compound, symmetry, system, method, cell length a [angstrom], mean distance between the dopant and its 12 nearest neighbours [angstrom], relative change in volume per atom [%]
Ba2TmNbO6, Fm-3m, "Cs substituting for Ba, 1 in 8", GGA-PBEsol, 8.361, 3.059, -0.188